Task: estimate the PET-MAD-S 1.6 (machine-learned potential) result for ordered Mg0.25Cd0.75S0.75Se0.25 (P3m1) (under 1 GPa pressure).
Answer: volume per atom 25.1 Å³/atom

Task: estimate the r2SCAN+D3(BJ)-ATM result for TiNa2Rb2Se4 (C222).
Answer: volume per atom 33.2 Å³/atom